Simulation summary

When LaPd2Sb2Zr [P-3m1] is calculated with PBEsol, the resistivity at 300 K is 97 μΩ cm.
We ran PBEsol on Cu2SSeSnTe2Zn [Cm] and found that its formation energy is -0.3 eV/atom.
We ran AM05 on BaGa4Sr [F-43m] and found that its formation energy is -0.4 eV/atom.
When C2TaZr [R3m] is calculated with r²SCAN, the resistivity at 300 K is 63 μΩ cm.
When As4Zr3 [I-43d] is calculated with mBEEF, the density of states within about 0.4 eV of the Fermi level is 0.216 states/eV per atom.
We ran Stillinger-Weber (force field) on Cd4Hg2S3Se2Te [Cm] (-1.2% (001) biaxial strain) and found that its volume is 27 Å³/atom.
When AlPt2Ta [Pmm2] (keeping the MgTaPt2 lattice) is calculated with r²SCAN, the calculated band gap is 0.0 eV.
When BaSrPdGa [R3m] (at 4 GPa) is calculated with PET-OMAD-S (machine-learned potential), the volume is 29 Å³/atom.
We ran r2SCAN+D3(BJ)-ATM+SOC on CdHg4SSe2Te2 [Cm] (remark: doubtful: it includes the strain energy of another functional's geometry) and found that its energy of mixing from CdHg4Se3Te2 and CdHg4S3Te2 in the Cm structure is 2.572 meV/atom.
When AuCu5Pt2 [I4/mmm] is calculated with LDA, the density of states within about 0.2 eV of the Fermi level is 0.363 states/eV per atom.
When Se2TaTe2Zr [P3m1] is calculated with LDA, the density of states within about 0.2 eV of the Fermi level is 0.529 states/eV per atom.
We ran MACE-MPA-0 (machine-learned potential) on FeMnMo2 [F-43m] and found that its longitudinal speed of sound in a polycrystal is 5.842 km/s, its transverse speed of sound in a polycrystal is 3.043 km/s and its elastic Debye temperature is 420.5 K.